Computed values

| compound | system | method | remark | ω_harm [cm-1] |
|---|---|---|---|---|
| (101)-oriented alpha-cristobalite SiO2 with 4.9 Q3 Si-OH surface sites per nm² | band of the O-H stretch of hydrogen-bonded OH bonded to Si (one mode per cell) at the reacting site before the step O-HfCl3* + iPrOH → O-HfCl2(OiPr)* + HCl (earlier: HfCl4 binds at O-H and loses Cl as HCl), simulation cell of 1.6 nm² | rev-vdW-DF2 | such values missed their lab check in r2SCAN+rVV10 | 3487 |